r2SCAN predicts that AgIn12Sn6 [R-3, #148] has a formation energy per atom of 0.1 eV/atom.
HSE06 predicts that Os2P2Yb [I4/mmm, #139] has a calculated band gap in the presence of spin-orbit coupling of 0.00 eV.
r2SCAN predicts that Ni5Pt7 [C2/m] has a nickel 3d density of states at the Fermi energy per eV per nickel atom of 1.11 and a platinum 5d density of states at the Fermi energy per eV per platinum atom of 0.65.
r2SCAN+rVV10 predicts that BiCl3 [Pnma] has a CBM effective mass of 0.68 mₑ.
r2SCAN gives CuFeMnTe4 [P4122, #91] a volume dependence of the magnetic moment, ∂ln m/∂ln V of 0.89 and a bulk modulus under hydrostatic loading of 56.0 GPa.
r2SCAN predicts that Fe4IrNi7 [P-1, #2] has a Drude plasma energy ħΩ_p of 4.20 eV, a Fermi-surface rms average of v_F of 3.14 ×10⁵ m/s, an electrical resistivity times electron MFP of 12.5 ×10⁻¹⁶ Ω m², a plasma frequency along the direction where it is lowest of 3.81 eV, a plasma frequency along the direction where it is highest of 4.49 eV and a ρ_0λ along the best axis of 11.3 ×10⁻¹⁶ Ω m².
r2SCAN predicts that CaPtY [C2/m, #12] has a reflectivity for light of wavelength 450 nm of 40 %, a reflectivity for light of wavelength 550 nm of 55 %, a reflectivity for light of wavelength 633 nm of 56 % and a reflectivity for light of wavelength 650 nm of 56 %.
r2SCAN predicts that As2GeSc6Te3 [C2/m, #12] has an unscreened free-carrier plasma energy ħω_p of 3.43 eV, a minimum unscreened plasma energy over polarizations of 2.64 eV, a lowest plasmon frequency of 16.79 eV, an α_s (opaque sample) of 61 %, a light transmittance τ_v of a 10 nm layer of 40 % and a width of the photon-energy range with hyperbolic dispersion of 0.15 eV.